DFT results

Formula; Case; Functional; Remark; Result
am-InGaZnO₄; "O vacancy (charge +1; the missing O was bonded to 2 In and 1 Zn; nearest metals In at 1.9 Å, In at 1.9 Å, Zn at 2.9 Å, Zn at 3.4 Å and Ga at 3.6 Å)"; HSE06 on r2SCAN geometries; "not checked against measurements; a learned potential made the glass; this form is never the stable one in HSE06"; "second-moment width √M2 of the full In, Ga and H ESR hyperfine envelope 274.2 mT; overall ESR hyperfine broadening from In, Ga and H nuclei (standard deviation σ, single dominant nucleus excluded) 123.8 mT; spin PR (fraction of the ~170-atom supercell) 0.042"
non-crystalline SiO₂ with free OH at an areal density of 1.4 nm⁻²; etch step (*O)3Si(OH) + H2O(g) → (*O)2Si(OH)2 + *OH (H2O breaking the Si-O back bond), at the Si atom initially coordinated to four O atoms at 1.62, 1.64, 1.64 and 1.66 Å, breaking the 1.66 Å bond, 1.45 nm² supercell; rev-vdW-DF2//r2SCAN+rVV10; "r2SCAN+rVV10 missed its lab check on barriers; a higher saddle may lie on the way; one patch of a glass that a learned potential made; one site of one small amorphous model; other bonds change too; the surface is metastable, as it has a lower form"; "forward barrier from the adsorbed state 1.05 eV; transition-state energy relative to the separated reactants 0.05 eV; backward barrier 1.75 eV; overall energy barrier (largest rise from any state to a later one) 1.05 eV"